We ran HSE06 on r2SCAN geometries on an O atom (neighbours Ga at 1.82 Å (which has 4 O), Zn at 1.92 Å (3 O), Zn at 2.11 Å (6 O), Zn at 2.14 Å (5 O); 5.15 Å from the defect) at an O vacancy holding one H (charge 0; as H on metal; the missing O was bonded to 3 In and 1 Ga; nearest metals Ga at 1.7 Å, In at 2.0 Å, In at 2.3 Å, In at 2.5 Å and Ga at 3.4 Å) in amorphous InGaZnO4 (remark: not checked against measurements; a learned potential made the glass; this form is never the stable one in HSE06) and found that its isotropic component of the ¹⁷O hyperfine tensor is -46.8 MHz, its smallest-magnitude principal value of the ¹⁷O hyperfine tensor is -36.1 MHz, its ¹⁷O hyperfine tensor eigenvalue of second-largest magnitude is -36.4 MHz and its principal value of A(¹⁷O) with the largest magnitude is -67.8 MHz.